Calculated properties

| formula | symmetry | system | functional | result |
|---|---|---|---|---|
| HfTaCo$_2$ | Cmcm | - | DFT (r2SCAN) | states at the Fermi level per eV per atom of its element (Hf 5d) 0.56; states at the Fermi level per eV per atom of its element (Ta 5d) 0.92; states at the Fermi level per eV per atom of its element (Co 3d) 0.24 |
| Sc$_2$FeAl$_4$Si$_2$ | I4/mmm | - | DFT (r2SCAN) | shear modulus 64.7 GPa; Young's modulus 161 GPa; Poisson ratio 0.24; density 3.44 g/cm³; hydrostatic bulk modulus 103 GPa; universal anisotropy index 0.05 |
| PaZrCo$_2$ | Amm2 | - | DFT (r2SCAN) | field gradient Vzz (Zr) -1.57 ×10²¹ V/m²; field gradient's asymmetry (Zr) 0.21; quadrupole coupling size (Zr) 6.67 MHz; highest NQR line (Zr) 1.98 MHz |
| Nb$_5$Ru$_{10}$AlB$_4$ | P4/m | 99Ru Mössbauer parameters | DFT (r2SCAN) | mean isomer shift against Ru metal -0.14 mm/s |
| BaSrAl$_4$ | Imm2 | - | DFT (r2SCAN) | mean interband ε2 from 800 to 2500 nm 24 |
| KMn(HSO$_4$)(SO$_4$)·2H$_2$O | P1 | - | hybrid DFT (HSE06) | calculated band gap 5.8 eV |
| Nb$_5$Ru$_6$Sb | Immm | - | DFT (r2SCAN) | states at Fermi level with spin-orbit coupling 0.68 per eV per atom |
| Sc6RhCu5 | Cmmm | - | DFT (r2SCAN) | states at the Fermi level per eV per atom of its element (Sc 3d) 0.76; states at the Fermi level per eV per atom of its element (Rh 4d) 0.22; states at the Fermi level per eV per atom of its element (Cu 3d) 0.12 |
| ScNiPtZn | I-4m2 | - | DFT (r2SCAN) | plasma frequency 5.07 eV; rms Fermi velocity 6.65 ×10⁵ m/s; resistivity times mean free path 13.0 ×10⁻¹⁶ Ω m²; lowest plasma frequency 3.54 eV; highest plasma frequency 7.23 eV; resistivity times mean free path along best axis 6.22 ×10⁻¹⁶ Ω m² |
| TiW$_4$ | C2/m | - | DFT (r2SCAN) | net magnetic moment 0.0 μB/atom |
| ScTaFeCo | F-43m | - | DFT (r2SCAN) | mean Bader charge (Sc) 1.47 e; mean Bader charge (Ta) 0.69 e; mean Bader charge (Fe) -1.07 e; mean Bader charge (Co) -1.09 e |
| NaBa$_4$Pu$_3$O$_{12}$ | C2/m | - | r²SCAN+U | mean Bader charge (Na) 0.88 e; mean Bader charge (Ba) 1.60 e; mean Bader charge (Pu) 2.52 e; mean Bader charge (O) -1.24 e |
| K2LiInMo3O12 | P21 | - | DFT (r2SCAN) | elastic constant (C44) 27.1 GPa; elastic constant (C55) 16.8 GPa; elastic constant (C66) 23.4 GPa; elastic constant (C15) 5.5 GPa; elastic constant (C25) 5.7 GPa; elastic constant (C35) 7.7 GPa |
| Ru$_2$TaIn | P4/mmm | - | DFT (r2SCAN) | absorption of a small sphere in water (400 to 700 nm) 7.3 μm²/μm³; absorption of a small sphere in water (700 to 1350 nm) 2.4 μm²/μm³ |
| Ca3Au7Si4 | C2/m | - | DFT (r2SCAN) | mean Bader basin volume (Ca) 13.0 Å³; mean Bader basin volume (Au) 23.6 Å³; mean Bader basin volume (Si) 15.8 Å³ |
| CsNpBS4 | P21/m | - | DFT (r2SCAN) | net magnetic moment 0.4 μB/atom |
| CrAg$_3$Au$_{12}$ | P4/mmm | - | DFT (r2SCAN) | formation energy -0.1 eV/atom |
| Sr$_{12}$Pd$_6$Bi | Im$\bar{3}$ | - | DFT (r2SCAN) | states at Fermi level with spin-orbit coupling 0.57 per eV per atom |
| Na5BaTaP4 | Cc | - | r²SCAN+rVV10 | formation energy -0.7 eV/atom |
| V$_2$AlN | P6$_3$/mmc | - | DFT (r2SCAN) | states at the Fermi level 0.50 per eV per atom |
| Y$_4$PdGa$_3$ | Pmm2 | - | DFT (r2SCAN) | shear modulus 26.8 GPa; Young's modulus 71.6 GPa; Poisson ratio 0.34; density 5.92 g/cm³; hydrostatic bulk modulus 72.8 GPa; universal anisotropy index 3.0 |
| KCuAm2Se4 | Cmcm | - | r²SCAN+rVV10 | volume 26 Å³/atom |
| La$_2$Ga$_7$Al | P$\bar{4}$m2 | - | DFT (r2SCAN) | interband ε2 (3 eV) 19; interband ε2 (5 eV) 6.0 |
| BaPt$_3$As | Cmcm | - | DFT (r2SCAN) | volume 20 Å³/atom |
| PdCl$_3$ | C2/c | - | DFT (r2SCAN) | formation energy -0.6 eV/atom |
| RbAgMg$_2$F$_6$ | P4/mmm | - | DFT (r2SCAN) | nearest neighbours (Mg–F) 1.94 Å; nearest neighbours (Ag–F) 2.76 Å; nearest neighbours (Rb–F) 2.82 Å |
| LiBa3Pu2O9 | P1 | - | r²SCAN+U | volume 16 Å³/atom |
| Sc$_2$Pd$_4$GaAl | P$\bar{3}$m1 | - | DFT (r2SCAN) | quadrupole coupling size (Ga) 40.3 MHz; highest NQR line (Ga) 20.2 MHz; field gradient Vzz (Al) 3.42 ×10²¹ V/m²; field gradient's asymmetry (Al) 0.00; quadrupole coupling size (Al) 12.1 MHz; highest NQR line (Al) 3.64 MHz |
| Ta$_2$Nb$_2$Mn | I4/mmm | - | DFT (r2SCAN) | interband ε2 (3 eV) 21; interband ε2 (5 eV) 17 |
| Cs2TcI6 | Fm-3m | - | r²SCAN+rVV10 | electron density of states mass 2.1 m_e; effective density of conduction states at 300 K 7.6e+19 per cm³; distance to the next conduction band of its spin 0.13 eV; hole mass 1.1 m_e; hole density of states mass 2.9 m_e; effective density of valence states at 300 K 1.2e+20 per cm³ |
| BiSiF$_7$ | P2$_1$ | - | DFT (r2SCAN) | electron density of states mass 2.1 m_e; effective density of conduction states at 300 K 7.5e+19 per cm³; distance to the next conduction band 0.00 eV; hole mass 2.5 m_e; hole density of states mass 4.1 m_e; effective density of valence states at 300 K 2.1e+20 per cm³ |
| La$_6$Sn$_2$NF | Fm$\bar{3}$m | - | r²SCAN+rVV10 | wavelength (dip in reflectance) 460 nm; reflectance (dip in reflectance) 42 % |